Calculated properties

r2SCAN+U shifted to the HSE06 gap run on Cs₂KCeBr₆ (Fm3̄m) finished: long-wavelength limit of the optical refractive index n_∞ = 1.58, optical permittivity ε_opt = 2.50, index of refraction at 589 nm = 1.60, Abbe's number = 51, energy at which direct absorption first reaches 1 per micrometre = 6.00 eV, computed E_onset − E_g = 1.28 eV
r2SCAN+rVV10 run on CaYSb (I4/mmm) finished: cell volume per atom = 28.6 Å^3/atom
r2SCAN run on BaMg₅As₄ (P3̄m1) finished: effective hole mass parallel to the ab plane = 1.1 m0, effective hole mass along the crystallographic c axis = 0.17 m0
r2SCAN run on YMgAg4Al2 (R-3m) finished: average interband dielectric loss factor ε″ over the 800–2500 nm band = 30
r2SCAN+U run on FeReF₆ (C2/m) finished: E_hull = 9 meV per atom, density = 5.16 g/cc, heat of formation with spin-orbit effects included = -2.402 eV/atom
r2SCAN run on BaCo4Sn12 (Im-3) finished: D(E_F) = 0.46 per eV per atom
r2SCAN+rVV10 run on InPSe3S (P1) finished: stiffness coefficient c44 = 21.1 GPa, stiffness coefficient c55 = 22.0 GPa, stiffness coefficient c66 = 14.2 GPa, stiffness coefficient c14 = 1.9 GPa, stiffness coefficient c15 = -2.5 GPa, stiffness coefficient c16 = 0.3 GPa
r2SCAN run on Sc4RuAu3 (P4/mmm) finished: Bader volume averaged over Sc sites = 10.7 Å^3, Bader volume averaged over Ru sites = 24.5 Å^3, Bader volume averaged over Au sites = 27.0 Å^3